First-principles data

Compound; Case; Functional; Remark; Result
non-crystalline InGaZnO4 formed by cooling at 270 kelvin per picosecond; metal atom (of those within 4 Å) whose 1s level changes most at interstitial H (charge +1); HSE06 ΔSCF on r2SCAN geometries; "not checked against measurements; a learned potential made the glass; without the cell's charged background, about 0.2 eV higher per unit of positive charge; most sites include a lasting rearrangement of the glass"; "mean shift in In 3d core-electron binding energy (ΔCEBE) across 9 sites where the atom is indium, measured from that element's average in the defect-free film 0.28 eV; ΔEB(In 3d) relative to the In average in the defect-free film (minimum of 9 In sites) -0.07 eV; highest indium 3d binding-energy shift among the 9 sites occupied by indium, with that element's mean in the defect-free film taken as zero 0.81 eV; average In 3d binding energy shift of the 4 In atoms coordinated by 5 O, with respect to the In average in the defect-free film 0.42 eV"
amorphous In-Zn oxide (In:Zn = 5:1); "In atom (neighbours O at 2.10, 2.11, 2.16, 2.25 and 2.31 Å; H at 2.02 Å; nearest metal In at 3.23 Å; 2.02 Å from the defect) at an O vacancy holding one H (charge +1; as H on metal; the missing O was bonded to 4 In; nearest metals In at 2.1 Å, In at 2.2 Å, In at 2.2 Å, In at 2.4 Å and In at 3.8 Å)"; LAK ΔSCF on r2SCAN geometries; "not checked against measurements; a learned potential made the glass; includes a lasting rearrangement of the glass; without the cell's charged background, about 0.2 eV higher per unit of positive charge"; ΔBE(In 3d) relative to the In mean in the defect-free film -0.01 eV
amorphous multicomponent oxide with In, Ga and Zn cations in a mole ratio of 5:1:6; "In atom (neighbours O at 2.06, 2.11, 2.14, 2.15 and 2.19 Å; nearest metal Zn at 3.12 Å), quenched sample no. 5, free of defects"; LAK ΔSCF on r2SCAN geometries; "not checked against measurements; a learned potential made the glass"; ΔBE(In 3d) relative to the In mean in the defect-free film -0.16 eV